compound & case & method & remark & result \\
\hline
an adlayer of CH2CHCHCH2 on Ru(10-15) & 1.35 nm² cell & r2SCAN+rVV10//rev-vdW-DF2 & - & mean energy of adsorption per adsorbed species at 0.7 nm⁻² (more negative = stronger binding, zero = unbound) -3.57 eV; mean energy of adsorption per adsorbed species at 1.5 nm⁻² (more negative = stronger binding, zero = unbound) -3.38 eV; mean energy of adsorption per adsorbed species at 2.2 nm⁻² (more negative = stronger binding, zero = unbound) -3.06 eV; mean energy of adsorption per adsorbed species at 3.0 nm⁻² (more negative = stronger binding, zero = unbound) -2.81 eV; mean energy of adsorption per adsorbed species at 3.7 nm⁻² (more negative = stronger binding, zero = unbound) -2.50 eV; mean energy of adsorption per adsorbed species at 4.4 nm⁻² (more negative = stronger binding, zero = unbound) -2.06 eV \\
CH$_{3}$ adlayer on Al-terminated Al$_{3}$Ti(110) & periodic surface cell of 1.4 square nanometres & optB88-vdW//rev-vdW-DF2 & not checked against measurements; the surface itself rearranges; at best metastable in rev-vdW-DF2; may be far too high, as forms that rebuild the surface were set aside & mean energy of adsorption per adsorbed species at 11.4 nm⁻² (more negative = stronger binding, zero = unbound) -1.60 eV; mean energy of adsorption per adsorbed species at 12.9 nm⁻² (more negative = stronger binding, zero = unbound) -1.47 eV; mean energy of adsorption per adsorbed species at 13.6 nm⁻² (more negative = stronger binding, zero = unbound) -1.42 eV \\
AlCl adsorbed on Al/Ir-terminated IrAl(110) & periodic surface cell of 1.02 square nanometres & optB88-vdW//rev-vdW-DF2 & not checked against measurements; the surface itself rearranges; a forced packing, past saturation & mean energy of adsorption per adsorbed species at 10.8 nm⁻² (more negative = stronger binding, zero = unbound) -2.29 eV \\
AlF adsorbed on Rh(211) & periodic surface cell of 1.07 square nanometres & rev-vdW-DF2 & not checked against measurements & mean energy of adsorption per adsorbed species at 0.9 nm⁻² (more negative = stronger binding, zero = unbound) -3.83 eV; mean energy of adsorption per adsorbed species at 5.6 nm⁻² (more negative = stronger binding, zero = unbound) -4.01 eV; mean energy of adsorption per adsorbed species at 11.2 nm⁻² (more negative = stronger binding, zero = unbound) -3.78 eV \\
adlayer of cod on Al-terminated θ-CuAl2(001) & 1.46 nm² cell, cod: 1,5-cyclooctadiene & rev-vdW-DF2 & not checked against measurements; the surface itself rearranges; a forced packing, past saturation & mean energy of adsorption per adsorbed species at 4.1 nm⁻² (more negative = stronger binding, zero = unbound) -0.38 eV; mean energy of adsorption per adsorbed species at 4.8 nm⁻² (more negative = stronger binding, zero = unbound) 0.77 eV \\
an adlayer of CH3 on Si-terminated CoSi2(111) & 1.12 nm² cell & optB88-vdW//rev-vdW-DF2 & not checked against measurements; the surface itself rearranges; the thin slab's top layer has slid & mean energy of adsorption per adsorbed species at 8.1 nm⁻² (more negative = stronger binding, zero = unbound) -2.45 eV; mean energy of adsorption per adsorbed species at 9.0 nm⁻² (more negative = stronger binding, zero = unbound) -2.24 eV; mean energy of adsorption per adsorbed species at 9.9 nm⁻² (more negative = stronger binding, zero = unbound) -2.07 eV \\
an adlayer of NO on Si-terminated TiSi(210) (axes b < c < a) & 0.97 nm² cell & rev-vdW-DF2 & not checked against measurements; the surface itself rearranges; a forced packing, past saturation & mean energy of adsorption per adsorbed species at 13.3 nm⁻² (more negative = stronger binding, zero = unbound) -1.82 eV \\
an adlayer of CO on Si-terminated TaSi2(10-12) & 1.53 nm² cell & r2SCAN+rVV10//rev-vdW-DF2 & not checked against measurements & mean energy of adsorption per adsorbed species at 0.7 nm⁻² (more negative = stronger binding, zero = unbound) -1.49 eV; mean energy of adsorption per adsorbed species at 2.0 nm⁻² (more negative = stronger binding, zero = unbound) -1.44 eV; mean energy of adsorption per adsorbed species at 3.9 nm⁻² (more negative = stronger binding, zero = unbound) -1.40 eV; mean energy of adsorption per adsorbed species at 5.9 nm⁻² (more negative = stronger binding, zero = unbound) -1.32 eV; mean energy of adsorption per adsorbed species at 9.8 nm⁻² (more negative = stronger binding, zero = unbound) -0.96 eV; mean energy of adsorption per adsorbed species at 13.1 nm⁻² (more negative = stronger binding, zero = unbound) -0.80 eV \\
CO adsorbed on Pt(111) & periodic surface cell of 1.29 square nanometres & r2SCAN+rVV10//rev-vdW-DF2 & - & mean energy of adsorption per adsorbed species at 0.8 nm⁻² (more negative = stronger binding, zero = unbound) -2.15 eV; mean energy of adsorption per adsorbed species at 2.3 nm⁻² (more negative = stronger binding, zero = unbound) -2.06 eV; mean energy of adsorption per adsorbed species at 4.7 nm⁻² (more negative = stronger binding, zero = unbound) -2.02 eV; mean energy of adsorption per adsorbed species at 7.0 nm⁻² (more negative = stronger binding, zero = unbound) -1.97 eV; mean energy of adsorption per adsorbed species at 9.3 nm⁻² (more negative = stronger binding, zero = unbound) -1.87 eV; mean energy of adsorption per adsorbed species at 11.7 nm⁻² (more negative = stronger binding, zero = unbound) -1.66 eV \\
CO adlayer on Al-terminated Al$_{3}$Ta(110) & periodic surface cell of 1.4 square nanometres & rev-vdW-DF2 & not checked against measurements & mean energy of adsorption per adsorbed species at 0.7 nm⁻² (more negative = stronger binding, zero = unbound) -0.96 eV; mean energy of adsorption per adsorbed species at 2.2 nm⁻² (more negative = stronger binding, zero = unbound) -0.91 eV; mean energy of adsorption per adsorbed species at 4.3 nm⁻² (more negative = stronger binding, zero = unbound) -0.85 eV; mean energy of adsorption per adsorbed species at 6.5 nm⁻² (more negative = stronger binding, zero = unbound) -0.83 eV; mean energy of adsorption per adsorbed species at 8.6 nm⁻² (more negative = stronger binding, zero = unbound) -0.81 eV; mean energy of adsorption per adsorbed species at 10.8 nm⁻² (more negative = stronger binding, zero = unbound) -0.77 eV \\
PF$_{3}$ adlayer on Si-terminated Mo$_{5}$Si$_{3}$(110) & periodic surface cell of 1.01 square nanometres & r2SCAN+rVV10//rev-vdW-DF2 & not checked against measurements; at best metastable in rev-vdW-DF2 & mean energy of adsorption per adsorbed species at 5.0 nm⁻² (more negative = stronger binding, zero = unbound) -1.07 eV \\
an adlayer of PF3 on Si-terminated PtSi(011) (axes b < a < c) & 1.58 nm² cell & optB88-vdW//rev-vdW-DF2 & not checked against measurements; lies above a mixture of thinner and denser layers in rev-vdW-DF2 & mean energy of adsorption per adsorbed species at 1.3 nm⁻² (more negative = stronger binding, zero = unbound) -0.32 eV; mean energy of adsorption per adsorbed species at 1.9 nm⁻² (more negative = stronger binding, zero = unbound) -0.32 eV; mean energy of adsorption per adsorbed species at 2.5 nm⁻² (more negative = stronger binding, zero = unbound) -0.46 eV; mean energy of adsorption per adsorbed species at 3.2 nm⁻² (more negative = stronger binding, zero = unbound) -0.48 eV; mean energy of adsorption per adsorbed species at 3.8 nm⁻² (more negative = stronger binding, zero = unbound) -0.52 eV; mean energy of adsorption per adsorbed species at 4.4 nm⁻² (more negative = stronger binding, zero = unbound) -0.49 eV \\
NO adsorbed on Al/Co-terminated CoAl(110) & periodic surface cell of 0.91 square nanometres & optB88-vdW//rev-vdW-DF2 & not checked against measurements; lies above a mixture of thinner and denser layers in rev-vdW-DF2 & mean energy of adsorption per adsorbed species at 11.0 nm⁻² (more negative = stronger binding, zero = unbound) -2.09 eV; mean energy of adsorption per adsorbed species at 16.5 nm⁻² (more negative = stronger binding, zero = unbound) -1.52 eV \\
NO adlayer on the Mo/Si-terminated (110) surface of tetragonal MoSi$_{2}$ & periodic surface cell of 1.25 square nanometres & r2SCAN+rVV10//rev-vdW-DF2 & not checked against measurements; the surface itself rearranges & mean energy of adsorption per adsorbed species at 12.0 nm⁻² (more negative = stronger binding, zero = unbound) -1.62 eV \\
CO overlayer on the Si-terminated (011) face of IrSi (b < a < c axis setting) & periodic surface cell of 1.57 square nanometres & rev-vdW-DF2 & not checked against measurements; the surface itself rearranges; at best metastable in rev-vdW-DF2; a forced packing, past saturation & mean energy of adsorption per adsorbed species at 15.3 nm⁻² (more negative = stronger binding, zero = unbound) -0.40 eV \\
Si/Ti-terminated (131) surface of C54-type TiSi$_{2}$ with an adsorbed CH$_{3}$ layer (lattice constants a < b < c) & periodic surface cell of 1.11 square nanometres & rev-vdW-DF2 & not checked against measurements; the surface itself rearranges; at best metastable in rev-vdW-DF2; a forced packing, past saturation & mean energy of adsorption per adsorbed species at 12.7 nm⁻² (more negative = stronger binding, zero = unbound) -1.45 eV \\
an adlayer of CH3 on Al/Rh-terminated RhAl(110) & 1.01 nm² cell & RPBE//rev-vdW-DF2 & not checked against measurements; a forced packing, past saturation & mean energy of adsorption per adsorbed species at 11.9 nm⁻² (more negative = stronger binding, zero = unbound) -0.56 eV \\
NH$_{3}$(ads) on δ-Ni$_{2}$Si(100), Ni termination, axes chosen so that b < a < c & periodic surface cell of 1.05 square nanometres & RPBE//rev-vdW-DF2 & not checked against measurements; the program warned about an electronic state & mean energy of adsorption per adsorbed species at 7.6 nm⁻² (more negative = stronger binding, zero = unbound) -0.11 eV \\
CH$_{3}$ adsorbed on Ir(211) & periodic surface cell of 1.09 square nanometres & rev-vdW-DF2 & - & mean energy of adsorption per adsorbed species at 10.1 nm⁻² (more negative = stronger binding, zero = unbound) -2.07 eV; mean energy of adsorption per adsorbed species at 11.0 nm⁻² (more negative = stronger binding, zero = unbound) -1.94 eV \\
an adlayer of CH3 on Si-terminated tetragonal WSi2(112) & 1.24 nm² cell & rev-vdW-DF2 & not checked against measurements; the surface itself rearranges & mean energy of adsorption per adsorbed species at 6.4 nm⁻² (more negative = stronger binding, zero = unbound) -2.47 eV; mean energy of adsorption per adsorbed species at 8.0 nm⁻² (more negative = stronger binding, zero = unbound) -2.27 eV; mean energy of adsorption per adsorbed species at 9.6 nm⁻² (more negative = stronger binding, zero = unbound) -2.09 eV \\
C$_{6}$H$_{6}$ adsorbed on Mo(321) & periodic surface cell of 1.11 square nanometres & rev-vdW-DF2 & not checked against measurements & mean energy of adsorption per adsorbed species at 0.9 nm⁻² (more negative = stronger binding, zero = unbound) -2.47 eV; mean energy of adsorption per adsorbed species at 1.8 nm⁻² (more negative = stronger binding, zero = unbound) -2.44 eV; mean energy of adsorption per adsorbed species at 2.7 nm⁻² (more negative = stronger binding, zero = unbound) -1.99 eV; mean energy of adsorption per adsorbed species at 3.6 nm⁻² (more negative = stronger binding, zero = unbound) -1.45 eV \\
C$_{6}$H$_{6}$ adsorbed on Ru/Si-terminated CsCl-type RuSi(110) & periodic surface cell of 0.97 square nanometres & RPBE//rev-vdW-DF2 & not checked against measurements & mean energy of adsorption per adsorbed species at 1.0 nm⁻² (more negative = stronger binding, zero = unbound) 0.68 eV; mean energy of adsorption per adsorbed species at 2.1 nm⁻² (more negative = stronger binding, zero = unbound) 0.97 eV \\
adlayer of dmbd on Al-terminated RuAl(100) & 1.61 nm² cell, dmbd: 2,3-dimethylbutadiene & r2SCAN+rVV10//rev-vdW-DF2 & not checked against measurements; a forced packing, past saturation & mean energy of adsorption per adsorbed species at 3.7 nm⁻² (more negative = stronger binding, zero = unbound) -0.84 eV; mean energy of adsorption per adsorbed species at 4.3 nm⁻² (more negative = stronger binding, zero = unbound) -0.43 eV \\
CH$_{3}$ adsorbed on Ni(111) & periodic surface cell of 0.85 square nanometres & optB88-vdW//rev-vdW-DF2 & not checked against measurements & mean energy of adsorption per adsorbed species at 9.4 nm⁻² (more negative = stronger binding, zero = unbound) -1.76 eV; mean energy of adsorption per adsorbed species at 10.6 nm⁻² (more negative = stronger binding, zero = unbound) -1.57 eV \\
C$_{6}$H$_{6}$ adsorbed on W(110) & periodic surface cell of 1.14 square nanometres & r2SCAN+rVV10//rev-vdW-DF2 & not checked against measurements & mean energy of adsorption per adsorbed species at 0.9 nm⁻² (more negative = stronger binding, zero = unbound) -2.95 eV; mean energy of adsorption per adsorbed species at 1.8 nm⁻² (more negative = stronger binding, zero = unbound) -2.89 eV; mean energy of adsorption per adsorbed species at 2.6 nm⁻² (more negative = stronger binding, zero = unbound) -2.46 eV; mean energy of adsorption per adsorbed species at 3.5 nm⁻² (more negative = stronger binding, zero = unbound) -1.97 eV \\
adlayer of tmeda on Si-terminated NiSi2(111) & 1.54 nm² cell, tmeda: tetramethylethylenediamine & rev-vdW-DF2 & not checked against measurements; lies above a mixture of thinner and denser layers in rev-vdW-DF2 & mean energy of adsorption per adsorbed species at 2.0 nm⁻² (more negative = stronger binding, zero = unbound) -1.17 eV \\
CH$_{3}$ overlayer on ZrSi$_{2}$(021) (Si termination, c < a < b) & periodic surface cell of 0.92 square nanometres & optB88-vdW//rev-vdW-DF2 & not checked against measurements & mean energy of adsorption per adsorbed species at 1.1 nm⁻² (more negative = stronger binding, zero = unbound) -2.76 eV; mean energy of adsorption per adsorbed species at 2.2 nm⁻² (more negative = stronger binding, zero = unbound) -2.71 eV; mean energy of adsorption per adsorbed species at 3.3 nm⁻² (more negative = stronger binding, zero = unbound) -2.63 eV; mean energy of adsorption per adsorbed species at 5.5 nm⁻² (more negative = stronger binding, zero = unbound) -2.44 eV; mean energy of adsorption per adsorbed species at 6.6 nm⁻² (more negative = stronger binding, zero = unbound) -2.36 eV; mean energy of adsorption per adsorbed species at 7.6 nm⁻² (more negative = stronger binding, zero = unbound) -2.22 eV \\
an adlayer of cod on Cu(111) & 0.9 nm² cell, cod: 1,5-cyclooctadiene & RPBE//rev-vdW-DF2 & not checked against measurements & mean energy of adsorption per adsorbed species at 1.1 nm⁻² (more negative = stronger binding, zero = unbound) 0.46 eV; mean energy of adsorption per adsorbed species at 2.2 nm⁻² (more negative = stronger binding, zero = unbound) 0.53 eV \\
NO adsorbed on Al/Ni-terminated NiAl(110) & periodic surface cell of 0.94 square nanometres & rev-vdW-DF2 & not checked against measurements; the surface itself rearranges; lies above a mixture of thinner and denser layers in rev-vdW-DF2 & mean energy of adsorption per adsorbed species at 10.7 nm⁻² (more negative = stronger binding, zero = unbound) -1.53 eV \\
an adlayer of iPr-dad on Co(0001) & 1.33 nm² cell, iPr-dad: 1,4-diisopropyl-1,4-diazabutadiene & RPBE//rev-vdW-DF2 & not checked against measurements & mean energy of adsorption per adsorbed species at 0.8 nm⁻² (more negative = stronger binding, zero = unbound) 0.00 eV; mean energy of adsorption per adsorbed species at 1.5 nm⁻² (more negative = stronger binding, zero = unbound) 0.29 eV; mean energy of adsorption per adsorbed species at 2.3 nm⁻² (more negative = stronger binding, zero = unbound) 1.33 eV \\
an adlayer of C6H6 on Mo/N-terminated β-Mo2N(001) & 1.62 nm² cell & rev-vdW-DF2 & not checked against measurements; at best metastable in rev-vdW-DF2; a forced packing, past saturation & mean energy of adsorption per adsorbed species at 3.1 nm⁻² (more negative = stronger binding, zero = unbound) -1.40 eV; mean energy of adsorption per adsorbed species at 3.7 nm⁻² (more negative = stronger binding, zero = unbound) -0.35 eV \\